Calculated properties

Compound, Case, Functional, Remark, Result
reaction Ir(CH2CHCHCH2)(Cp)* → Ir(CH2CHCHCH2)* + (Cp)* on Ir(211) precovered with 7.7 O per nm², supercell area of 1.82 nm², harmonic transition-state theory on rev-vdW-DF2, "this method missed its lab check on clean surfaces' barriers; the barrier may be too high, as the path starts above the reactants' lowest state; DFT didn't follow the whole path; may be too fast, as any rise to the separated fragments isn't counted", "base-10 logarithm of the forward reaction rate constant in s⁻¹ at 200 °C -6.4; base-10 logarithm of the forward reaction rate constant in s⁻¹ at 300 °C -3.2; base-10 logarithm of the forward reaction rate constant in s⁻¹ at 400 °C -0.9; log10 of the reactive sticking probability at 300 °C, assuming no blocking by the layer -2.3"
the reaction CH3OH* → CH3* + OH* on Rh(211) precovered with 2.8 CH2CHCH2 per nm², 1.07 nm² cell, harmonic transition-state theory on optB88-vdW//rev-vdW-DF2, the same calculation in rev-vdW-DF2 missed its lab check on clean surfaces' barriers, "base-10 logarithm of the forward reaction rate constant in s⁻¹ at 200 °C -4.2; base-10 logarithm of the forward reaction rate constant in s⁻¹ at 300 °C -1.2; base-10 logarithm of the forward reaction rate constant in s⁻¹ at 400 °C 1.0; log10(k_rev/s⁻¹) at 300 °C, per site at unit coverages -4.6; log10 of the reactive sticking probability at 300 °C, assuming no blocking by the layer -12.0"